Calculated properties

ScNiAs [#216], -0.5% biaxial strain in the (001) plane by HLE17 → calculated smallest direct gap 1.081 eV